Computed values

With r2SCAN meta-GGA, we obtain for Ni substituting for Al at the Σ5 (310)[001] symmetric tilt grain boundary in CsCl-type RhAl (substituting on the most compressed Al site, one solute atom per 0.84 nm²) (remark: not checked against measurements) a solute segregation energy, referenced to a substitutional site in bulk RhAl (negative values favour segregation) of 0.45 eV.
With transition-state theory on PBEsol, we obtain for a fluorine adatom on tungsten (211) (remark: the same calculation in r2SCAN+rVV10 missed its lab check on barriers) a rate constant k_hop(25 °C) per path, easiest direction of 3.6e+07 s⁻¹, a rate constant k_hop(100 °C) per path, easiest direction of 4.1e+08 s⁻¹, a rate constant k_hop(250 °C) per path, easiest direction of 6.7e+09 s⁻¹ and a rate constant k_hop(400 °C) per path, easiest direction of 3.1e+10 s⁻¹.
With r2SCAN meta-GGA, we obtain for a Zn atom (bonded to 5 O at 1.97 to 2.20 Å) in a-In–Ga–Zn–O with cation ratio In:Ga:Zn = 1:3:2 (sample 6, generated by quenching, no defect introduced) (remark: such values missed their lab check; a learned potential made the glass) a ⁶⁷Zn quadrupolar coupling constant C_Q of 15.6 MHz and an asymmetry parameter of the nuclear quadrupole interaction of 0.65.
With DFT (PBEsol), we obtain for diffusion of H along the Σ11 (113)[1-10] symmetric tilt GB in fcc Ir (remark: the same calculation in r2SCAN missed its lab check) an activation energy for diffusion along [1-10] (including any defect formation energy) of 0.23 eV, an activation energy for diffusion along [33-2] (including any defect formation energy) of 0.63 eV, a change in diffusion activation energy from bulk to boundary (direction of lowest activation energy) of -0.19 eV and a Qgb,min − Q_bulk + E_seg of -0.57 eV.
With RPBE//rev-vdW-DF2, we obtain for the reaction Mo(CH2CHCH2)Cp(CO)2(g) + 14/3 O3(g) → Mo(s) + 6 CO2(g) + 4 CO(g) + 5 H2(g) (remark: this method missed its lab check, putting depositions too far uphill) a reaction energy without zero-point or thermal corrections of -30.69 eV, a reaction Gibbs energy at 200 °C with all gaseous species at partial pressures of 1 bar of -37.54 eV, a reaction Gibbs energy at 300 °C with all gaseous species at partial pressures of 1 bar of -38.79 eV and a reaction Gibbs energy at 400 °C with all gaseous species at partial pressures of 1 bar of -40.03 eV.
Calculations on the reaction CuCl* → Cu* + Cl* on Al/Cu-terminated η2-CuAl(001) (axes b < c < a) with optB88-vdW//rev-vdW-DF2 (remark: the same calculation in rev-vdW-DF2 missed its lab check) yield an activation energy (Ea) relative to the adsorbed reactant state of 0.39 eV and an ETS − E(gas-phase reactant) of -3.17 eV.
With r²SCAN+rVV10 with HSE06 band edges, we obtain for a titanium interstitial in orthorhombic Sb2Se3 (remark: a lower state may be missing) a highest thermodynamically stable charge state of 4 e.
Calculations on an added F atom (bonded to 2 Hf at 2.14 to 2.16 Å with an angle of 100°; 0.5 Å into the amorphous HfO2 from the interface) at an O vacancy with added 2 F (charge 0; 0.2 Å into the amorphous HfO2 from the interface) in a stack of amorphous HfO2 on amorphous InGa3Zn2O8 with PBEsol ΔSCF on HSE06 geometries (remark: atoms' shifts narrowly missed their lab check; one small model of the interface; includes a wider rearrangement of the stack; a lower structure may be missing) yield a core-level F 1s binding energy (on a scale that puts the mean O 1s line of the amorphous HfO2 at 531 eV, calibrated to one measured line of each element) of 686.10 eV.